Calculated properties

ThAg2Rb2O4 (space group C2/m) by r2SCAN → average of the 4 shortest interatomic distances from the Ag site 2.553 Å
Ga2AgCaSi (space group Imm2), fixed CaCuGa2Si cell by r2SCAN → average of the 4 shortest interatomic distances from the Ag site 2.523 Å
K2Ag2ThS4 (space group C2/m) by r2SCAN → average of the 4 shortest interatomic distances from the Ag site 2.615 Å